Calculated properties

According to r2SCAN+rVV10, the reaction Mo(cht)(CO)3 → Mo(cht)(CO)2* + CO (Mo(cht)(CO)3 = tricarbonyl(cycloheptatriene)molybdenum) on a-SiO2 (4.1 OH/nm²) (1.45 nm² supercell) (remark: not checked against measurements; one patch of a glass that a learned potential made; the slab has a lower form) has a reaction energy with the products still adsorbed, referenced to the separated reactants of 0.58 eV, a reaction energy from the separated reactants to the separated products of 0.73 eV and a by-product desorption energy of 0.14 eV. At the PBE0-D3(BJ)/SMD//B3LYP-D4 level, the aqueous cleavage of the Si-Si bond of SiH2-SiH2 in the ring SiH2(SiH2)5 (a cluster model of amorphous silicon) by OH⁻ (3 further explicit waters, etchant at 1 mol/L, associative path) (remark: this method missed its lab check; the change with temperature is unreliable) shows a lg(k/s⁻¹) per bond from Eyring theory at 80 °C and c(etchant) = 1 mol/L of 3.0. According to r2SCAN with spin–orbit coupling, Pb2 Y1 in #63 (r2SCAN-relaxed structure, c < a < b) has a specific Sharvin conductance, (001) plane of 0.496 ×10¹⁵ S/m², a specific Sharvin conductance, (100) plane of 0.441 ×10¹⁵ S/m², a specific Sharvin conductance, (010) plane of 0.354 ×10¹⁵ S/m², a specific Sharvin conductance, (110) plane of 0.437 ×10¹⁵ S/m², a specific Sharvin conductance, (101) plane of 0.453 ×10¹⁵ S/m² and a specific Sharvin conductance, (011) plane of 0.495 ×10¹⁵ S/m². At the B3LYP-D4/C-PCM level, the second transition state in the aqueous cleavage of the Si-O bond of Si(CH3)3-OSiH3 (a cluster model of a low-k organosilicate) by HF (3 further explicit waters, etchant at 1 mol/L, associative path; at this point: Si-O breaks and 2 H transfers) shows a length of the Si–O bond to the leaving group of 1.902 Å and a magnitude of the imaginary frequency ν‡ of 448 cm-1. According to PBEsol on HSE06 geometries, a silicon monovacancy (VSi) in zircon (ZrSiO4) (charge -1, spin 1/2, about C1 symmetry, nucleus: Zr with 8 O at 1.98 to 2.39 Å, 3.21 Å from the atom with the most spin) (remark: the state is in doubt) has a ⁹¹Zr nuclear quadrupole coupling constant (NQCC) of 28.0 MHz and an integrated spin magnetization in the atom's Voronoi volume of -0.002 electrons. According to PBEsol, a boron dopant on a silicon site (BSi) in 3C-silicon carbide (in the q = -1 charge state) has a B–C distance to the 4 nearest C neighbors of 1.76 Å and a B–C bond-stretching stiffness for each of the 4 C atoms closest to B of 3.2 eV/Å². At the RPBE ΔSCF on r2SCAN+rVV10 geometries level, an F atom (in C4F6; bonded to C; F-C 1.35 Å; one of 2 alike) of reacted octafluorocyclobutane (split into C4F6 (on Ti) and 2 × F (on Ti)) on bare TiN (100) substrate (adsorbate coverage of 0.86 per nm²) (remark: its lab check passed, but had no case like this; other products may be lower; a charge-transfer final state, so the main line may lie higher) shows a BE(F 1s) relative to the Fermi edge with single-line experimental calibration of 688.58 eV. According to HSE06 ΔSCF on r2SCAN+rVV10 geometries, an N atom (bonded to 2 H and C, and to Si of the surface) of intact adsorbed aniline on bare Si(100), with buckled dimers (p(2×2)) (coverage 0.85 per nm²) (remark: not checked against measurements) has a N 1s photoemission binding-energy shift ΔE_b from the N site bonded to 2 H and C in an isolated aniline molecule of 1.32 eV. According to ωB97M-V//ωB97X-D3(BJ), OH⁻ loss from IrF2(OH)⁻ to form IrF2 in the gas phase (remark: not checked against measurements) has a dissociation energy (T = 0 K) of 3.38 eV. At the LAK on r2SCAN geometries level, an In atom (neighbours O at 2.13, 2.24, 2.27, 2.28 and 2.43 Å; nearest metal Ga at 2.98 Å; 2.12 Å from the defect) with the most spin in its sphere at an O vacancy (charge +1; the missing O was bonded to 1 In, 1 Ga and 1 Zn; nearest metals Ga at 1.8 Å, In at 2.1 Å, Zn at 2.7 Å, Zn at 3.0 Å and Ga at 3.4 Å) in amorphous InGaZnO4 (remark: not checked against measurements; a learned potential made the glass; the isotropic part lacks core polarization; this form is never the stable one in HSE06) shows an A_iso(¹¹⁵In) of 2422 MHz, an A_min(¹¹⁵In) (hyperfine principal value of smallest magnitude) of 2349 MHz, an A_mid(¹¹⁵In) (hyperfine principal value of intermediate magnitude) of 2354 MHz and a ¹¹⁵In hyperfine interaction along the principal axis of strongest coupling of 2562 MHz. At the ωB97X-D3(BJ) level, gaseous BaI2⁻ (doublet, anion of: barium diiodide) shows a mode 1 harmonic frequency (3 modes sorted low to high) of 29 cm-1, a mode 2 harmonic frequency (3 modes sorted low to high) of 130 cm-1 and a mode 3 harmonic frequency (3 modes sorted low to high) of 154 cm-1. At the r2SCAN+rVV10 level, Pca2_1 ZrO2:(Y,Ce) with 6.25% Y and 3.12% Ce on the cation sublattice and 1.56% charge-compensating V_O on the O sublattice (unstressed, one Zr29Y2CeO63 special quasi-random structure, single-domain, long axis labelled 1, positive 3 along the polarization relative to the fluorite parent phase) (remark: not checked against measurements) shows a stiffness tensor element c11 of 353 GPa, a stiffness tensor element c22 of 372 GPa, a stiffness tensor element c33 of 369 GPa, a stiffness tensor element c23 of 125 GPa, a stiffness tensor element c13 of 114 GPa and a stiffness tensor element c12 of 142 GPa. At the harmonic transition-state theory on r2SCAN+rVV10//rev-vdW-DF2 level, the reaction cyclo[C(CH2CH2)CH(O)CHCHCHCH]* → cyclo[C(CHCH2)CH(O)CHCHCHCH]* + H* on Ru(10-15) (remark: the same calculation in rev-vdW-DF2 missed its lab check on barriers) shows a 200 °C forward rate constant, log10(k/s⁻¹) of 11.1, a 300 °C forward rate constant, log10(k/s⁻¹) of 11.4, a 400 °C forward rate constant, log10(k/s⁻¹) of 11.7 and a log₁₀(k_−1/s⁻¹), reverse step, per site with θ = 1 for each reacting adsorbate, T = 300 °C of 4.2. According to LAK, In2 Pd1 Sr1 in #63 (r2SCAN cell and atomic positions, with b > c > a) has a specific Sharvin conductance, (111) plane of 0.399 ×10¹⁵ S/m². At the transition-state theory on HSE06-D3(BJ)//r2SCAN+rVV10 level, the reaction Ru(tmm)(CO)3 → Ru(tmm)(CO)2* + CO (Ru(tmm)(CO)3 = tricarbonyl(trimethylenemethane)ruthenium) at a full inhibitor layer of butylphosphonic acid (bound by BuPO3H2 + OH* → PC4H10O3* + H2O; 4.5 per nm²) on hydroxylated monoclinic ZrO2(-111), with 4.5 bridging OH per nm² (1.33 nm² cell, gas at 10 Pa) (remark: not checked against measurements; a surface atom is drawn up, over an unknown barrier; from a constrained structure, not a true saddle; the final products' energy is unknown; the reference layer relaxed to a lower form; with estimated vibrations) shows a log10 of the net rate per site in s⁻¹ at 150 °C, for this reaction in the absence of competing ones of -94.2, a log10 of the net rate per site in s⁻¹ at 250 °C, for this reaction in the absence of competing ones of -76.4 and a log10 of the net rate per site in s⁻¹ at 350 °C, for this reaction in the absence of competing ones of -64.2. According to r2SCAN with semicore states, an O atom (bonded to 3 In at 2.07 to 2.09 Å) in amorphous oxide with a metal composition of In:Ga:Zn = 10:1:1 (melt-quench model no. 2, without defects) (remark: such values missed their lab check; a learned potential made the glass) has a ¹⁷O QCC (C_Q) of 5.16 MHz. At the optB88-vdW//r2SCAN+rVV10 level, the reaction [CHO2]* + HfCl4 → Cl* + [CHO2]HfCl3 at a full inhibitor layer of HCOOH (bound by HCOOH + NH2* → CHO2* + NH3; 4.3 per nm²), less one molecule per cell, on non-crystalline Si3N4 with 4.3 surface NH2 and 4.3 surface NH per square nanometer (1.16 nm² supercell) (remark: not checked against measurements; its edge-sharing tetrahedra may be unusually reactive; one patch of a glass that a learned potential made; the slab has a lower form) shows a reaction energy with the products still adsorbed, referenced to the separated reactants of -0.82 eV and a reaction energy from the separated reactants to the separated products of 0.33 eV. According to HSE06, diffusion of oxygen-site fluorine via oxygen vacancies in beta-gallium oxide (path: the lowest for long-range travel along one line, charge +1) (remark: a rival form or path lies close; not checked against measurements) has a ΔP_min, lowest principal value of the transition-state elastic dipole tensor less the orientational average of the ground-state one (P > 0 for expansion) of -5.5 eV, an intermediate principal component of the activation elastic dipole, saddle point minus orientation-averaged ground state (positive if it expands the crystal) of 5.8 eV and a highest principal value of the activation elastic dipole tensor (saddle point minus orientation-averaged ground state, positive for expansion) of 18.7 eV. At the transition-state theory on HSE06-D3(BJ)//r2SCAN+rVV10 level, the reaction C4H10O3P* + H2O → BuPO3H2 + OH* at a full inhibitor layer of butylphosphonic acid (bound by BuPO3H2 + OH* → PC4H10O3* + H2O; 4.7 per nm²) on a-Ta2O5 (4.7 OH/nm²) (cell footprint 1.27 nm², gas pressure set to 10 Pa) (remark: r2SCAN+rVV10 missed its lab check on layers' densities and losses; one patch of a glass that a learned potential made; the reference surface relaxed to a lower form; the slab has a lower form) shows an E_a for desorption of the gaseous product (Arrhenius, 250 °C) of 1.87 eV and a 250 °C desorption rate constant of the gaseous product, as log10(k/s⁻¹) of 4.1. According to r2SCAN-D4//ωB97X-D3(BJ), gaseous AlCl(NH3) (name: amminechloroaluminium) (remark: not checked against measurements; the ion is at best metastable; a dipole-bound anion wouldn't show in this basis) has an adiabatic electron affinity for forming the anion as weakly bound fragments of 0.03 eV. According to optB88-vdW//rev-vdW-DF2, SiIOC(CH3)(CHC(CH3)(O))* → acac* + SiI* on the Si-terminated IrSi(011) surface (b < a < c) (acac: acetylacetonate) (remark: not checked against measurements; an adsorbate has partly split) has a reaction energy for separately adsorbed reactants and products of 0.85 eV. According to scalar-relativistic ωB97M-V, an isolated pair of neutral Be and Cd atoms (lowest electronic state found, head-on collision, by centre-of-mass energy) (remark: not checked against measurements) has a distance of closest approach r_0 at E = 1 eV of 2.082 Å, a distance of closest approach r_0 at E = 3 eV of 1.762 Å, a distance of closest approach r_0 at E = 10 eV of 1.382 Å, a distance of closest approach r_0 at E = 30 eV of 1.067 Å, a distance of closest approach r_0 at E = 100 eV of 0.792 Å and a distance of closest approach r_0 at E = 300 eV of 0.568 Å. At the r2SCAN level, N_O in amorphous In-Ga-Zn-O (In:Ga:Zn = 2:3:1) (on the oxygen site formerly bound to gallium at 1.91 Å, zinc at 1.95 and 1.98 Å and indium at 2.20 Å) (remark: a learned potential made the glass; not checked against measurements, and a related check on crystals missed; one site in one model) shows a ΔE for filling V_O with ½N2 (q = 0 → -1, E_F = E_CBM, negative if favorable) of -0.27 eV and a ΔE for filling V_O with ½N2 (q = +2 → -1, E_F = E_CBM, negative if favorable) of -0.68 eV. At the HSE06 level, a manganese dopant on a hafnium site (MnHf) in monoclinic hafnium oxide (total spin moment of 5 μB in the +2 charge state and 4 μB in the +1 charge state) (remark: the spin is unsure; the host also self-traps holes; such barriers missed their lab check, and real ones can be far lower) shows a ΔE_b for hole capture, q = +1 (classical, from potential energy curves along the configuration coordinate) of 0.13 eV. According to PBEsol on r2SCAN geometries, a vacant Ta site in amorphous Ta4N (averaged over sites) (remark: not checked against measurements; a learned potential made the glass; sites were chosen for an easy hop of the host's atom) has a jump barrier of a neighbouring Ta atom into the vacant site of 0.74 eV. According to RPBE ΔSCF on r2SCAN+rVV10 geometries, an I atom (in I2Ti; bonded to Ti, and to Ir of the surface; one of 2 alike) of reacted TiI4 (split into I2Ti (on Ir) and 2 × I (on Ir)) on bare Ir(111) (coverage 0.98 per nm²) (remark: its lab check passed, but had no case like this; other products may be lower) has a BE(I 3d5/2) relative to the Fermi edge with single-line experimental calibration of 619.55 eV. At the r2SCAN level, the (0001) intrinsic stacking fault with ...ABABCACA... stacking in Mg (magnesium) in #194 (remark: not checked against measurements) shows a fault energy per unit area of 50.8 mJ/m² and an unrelaxed fault energy of 51.6 mJ/m². At the transition-state theory with Eckart tunneling on r2SCAN-D4//ωB97X-D3(BJ) level, the gas-phase reaction SiH3N(CH3)2 + HCl → SiH3Cl + HN(CH3)2 (remark: the same calculation in ωB97M-V missed its lab check on rates; overstated, as the saddle lies below the reactants) shows a log₁₀[k_∞(100 °C)/(cm³ molec⁻¹ s⁻¹)] of -10.0, a log₁₀[k_∞(200 °C)/(cm³ molec⁻¹ s⁻¹)] of -10.7, a log₁₀[k_∞(300 °C)/(cm³ molec⁻¹ s⁻¹)] of -11.2 and a log₁₀[k_∞(400 °C)/(cm³ molec⁻¹ s⁻¹)] of -11.6. At the B2GP-PLYP-D3(BJ)//ωB97X-D3(BJ) level, the gas-phase dissociative electron attachment e⁻ + Mg(tBu)Cl → MgCl + tBu⁻ (remark: not checked against measurements) shows a thermodynamic energy threshold E_thr at 0 K of 2.14 eV. According to harmonic transition-state theory on optB88-vdW//rev-vdW-DF2, the reaction Mo(CH3C(CH2)(CH3)N)((CH3)3CN)* → Mo((CH3)3CN)* + CH3C(CH2)(CH3)N* on Mo/N-terminated β-Mo2N(001) (remark: the same calculation in rev-vdW-DF2 missed its lab check on barriers; the program warned about an electronic state) has a 200 °C forward rate constant, log10(k/s⁻¹) of -3.2, a 300 °C forward rate constant, log10(k/s⁻¹) of -0.4, a 400 °C forward rate constant, log10(k/s⁻¹) of 1.6 and a log₁₀(k_−1/s⁻¹), reverse step, per site with θ = 1 for each reacting adsorbate, T = 300 °C of 9.6. At the detailed balance with unit sticking on rev-vdW-DF2 level, atomic I adsorbed on Si-terminated MnP-type RhSi(011) (axes b < a < c) (remark: this method missed its lab check on binding energies) shows a common logarithm of the desorption rate coefficient k_des in s⁻¹ at 200 °C of -13.0, a common logarithm of the desorption rate coefficient k_des in s⁻¹ at 300 °C of -8.3 and a common logarithm of the desorption rate coefficient k_des in s⁻¹ at 400 °C of -5.0. At the transition-state theory with Eckart tunneling on PW6B95-D3(BJ)//ωB97X-D3(BJ) level, the gas-phase reaction Al(CH3)3 + SiF(OSiH3)3 → Al(CH3)2F + Si(CH3)(OSiH3)3 (second reactant: a molecular model of a fluoride; surface modeled: silica) (remark: not checked against measurements) shows a log₁₀[k_∞(100 °C)/(cm³ molec⁻¹ s⁻¹)] of -22.2, a log₁₀[k_∞(200 °C)/(cm³ molec⁻¹ s⁻¹)] of -20.9, a log₁₀[k_∞(300 °C)/(cm³ molec⁻¹ s⁻¹)] of -19.9 and a log₁₀[k_∞(400 °C)/(cm³ molec⁻¹ s⁻¹)] of -19.2.